Computed values

## interstitial H near the interfaces of the Si(001)/SiO$_2$/HfO$_2$ stack, 6.5 Å into the Si from interface 1, the upper (001) face of Si against SiO2, bonded to 2 Si at charge +1, bonded to 1 Si at charge -1, Fermi level at the VBM of Si, against H2 molecules
HSE06 results
remark: one site in one model; not checked against measurements
ΔH$_f$ (q = 0): 1.73 eV
ΔH$_f$ (q = -1): 2.41 eV

## loss of one H atom from adsorbed SiHI$_3$ to the surface, forming SiI$_3$* and H*, on Si-terminated MoSi$_2$(112) in the tetragonal phase
rev-vdW-DF2 results
remark: further bonds break past the saddle
d(Si–H) at the transition state for the bond being cleaved: 1.64 Å
abs(ν$_{imag}$) at the TS, rigid slab: 191 1/cm
Q$_{ads}$^TS (Bader, net): -0.22 e
ZPE correction to the forward barrier: -0.10 eV